Computed values

formula; symmetry; system; theory; result
Cu₄ScInAl₂S₄Se₄; #5; (100) in-plane biaxial strain of -2%; CHGNet 0.3.0 (machine-learned potential); atomic volume 21.4 Å³/atom
CoFeAl; #107; -; revTPSS; net magnetization 1.16 μB/atom
BaMg₂Si₂O₇; #15; (001) in-plane biaxial strain of +1.5%; DFT-r2SCAN; "maximum first-shell bond length around magnesium 2.237 Å; (001) out-of-plane strain -1.177 %"
HfTiZr₄Sn₄; #83; -; PET-OMat-S (machine-learned potential); "Hill-averaged shear modulus G_H 59.45 GPa; polycrystalline Young's modulus (Hill) 150.3 GPa; stiffness matrix element C11 179.1 GPa; stiffness matrix element C12 77.13 GPa; stiffness matrix element C13 73.39 GPa; stiffness matrix element C33 152.2 GPa"
CoAsO4; P2/m; -; LDA (VWN); calculated band gap E_g 0.96 eV
MgCd₂Zn₂O₅; #1; (001) in-plane biaxial strain of -2%; DFT-r2SCAN; "maximum first-shell bond length around zinc 2.001 Å; (001) out-of-plane strain 3.346 %"
La2PbHfO6; R3; -; SevenNet-0 (machine-learned potential); "stiffness matrix element C44 34.06 GPa; ν (Hill average) 0.339; v_L (polycrystal) 4.200 km s⁻¹; transverse sound velocity v_t of the polycrystalline aggregate 2.072 km s⁻¹; Θ_D (elastic) 270.6 K"
MnPdPtO₆; #163; AFM, alternating (0001) planes; LDA+U; net magnetization 0.00 μB/atom